First-principles data

## La-Co-Zn compound LaCoZn in P-6m2
RPA@r2SCAN results
ΔH_f: -0.06 eV per atom

## magnesium zinc oxide (Mg2ZnO3) in Cc
PET-OMat-S (machine-learned potential) results
V/N: 12.3 Å3/atom

## V-W compound V3W5 in Im-3m
PET-OMat-S (machine-learned potential) results
polycrystalline P-wave velocity: 4.966 km/s
v_t (polycrystal): 2.360 km/s
Debye characteristic temperature from elastic data: 319.9 K

## Si2SeS2 in Cc
N12 results
remark: doubtful
average electron effective mass: 1.32 m₀

## Cs2SiS3 in C2/m, -0.75% uniaxial deformation along [010]
SCAN+rVV10 results
total energy per atom referenced to zero strain: 0.259 meV per atom
uniaxial stress σ (positive in tension): -0.290 GPa

## SiSe2F5 in C2/m, +1.5% shear strain between [100] and [010]
DFT-LDA results
mean density of states in a window of roughly ±0.2 eV centred on E_F: 0.128 states/eV per atom

## ZrHfCN in P-6m2
DFT (PBEsol) results
V/N: 12.1 Å3/atom

## SnAu2STe2 in P3m1
SG4 results
mean density of states in a window of roughly ±0.2 eV centred on E_F: 0.505 states/eV per atom

## magnesium yttrium nitride (MgY3N) in Pm-3m
HSEsol results
lowest zone-center optical phonon frequency (negative if imaginary): 114.9 cm⁻¹

## barium gold indium germanide (BaAuInGe2) in I-4m2, in the unit cell of BaAuAgGe2
BLYP results
mean density of states in a window of roughly ±0.2 eV centred on E_F: 0.233 states/eV per atom

## copper tin antimonide (CuSn2Sb) in R-3m
DFT (PBEsol) results
bulk modulus B_0: 68 GPa

## Ca-Au-Cu compound Ca2AuCu in P4/mmm
rev-vdW-DF2 results
ΔH_f: -0.45 eV per atom

## Li-Sc-Pt-Sn compound LiScPtSn in F-43m, under biaxial strain of +2% in the (001) plane
DFT (r2SCAN) results
V/N: 17.4 Å3/atom

## Y-Zr-Sc-Sn compound Y2ZrScSn4 in Cm
DFT (PBEsol) results
polycrystalline P-wave velocity: 4.487 km/s
v_t (polycrystal): 2.448 km/s
Debye characteristic temperature from elastic data: 279.6 K

## Cu-Zn-Ga compound CuZn2Ga in P4/mmm
vdW-DF3-opt1 results
ΔH_f: 0.00 eV per atom

## Pt-Au-Zn-Hg compound Pt3Au6ZnHg2 in Cmm2, under biaxial strain of +1% in the (100) plane
DFT (PBEsol) results
V/N: 16.8 Å3/atom

## Y-Co-Cu compound Y2Co2Cu in Immm, in the unit cell of Y2Ir2Cu
hybrid DFT (HSE06) results
calculated bandgap energy: 0.00 eV

## Ca-Pd-Ni-Zn compound Ca2PdNiZn in Imm2, at 10 GPa
PET-MAD-S 1.6 (machine-learned potential) results
V/N: 17.7 Å3/atom

## strontium manganese ruthenium arsenide (SrMnRuAs2) in F222
DFT-LDA results
remark: not the ground state
mean density of states in a window of roughly ±0.4 eV centred on E_F: 0.721 states/eV per atom
maximum site-projected spin moment: 2.027 μ_B

## Al-Co-Ru-Ni compound AlCoRuNi in Pmmm
DFT (PBEsol) results
magnetization M: 0.62 μB per atom

## β-hafnium molybdate, -1.5% uniaxial deformation along [100]
DFT (r2SCAN) results
V/N: 12.9 Å3/atom

## Sr6As3I2Cl in C2/m
DFT (PBEsol) results
ΔH_f: -1.58 eV per atom

## zinc indium selenide (ZnIn2Se4) in P-42m, under biaxial strain of +1% in the (001) plane
r2SCAN+D4 results
total energy per atom referenced to zero strain: 0.875 meV per atom
avg. in-plane stress (+ = tension): 0.512 GPa

## Sc-Cu-Ga compound ScCu2Ga3 in P6/mmm
DFT (PBEsol) results
mean density of states in a window of roughly ±0.2 eV centred on E_F: 0.299 states/eV per atom
shear modulus (VRH average): 62.71 GPa
modulus of elasticity (Hill average): 158.1 GPa
elastic stiffness coefficient c11: 180.1 GPa
elastic stiffness coefficient c12: 63.13 GPa
elastic stiffness coefficient c13: 71.14 GPa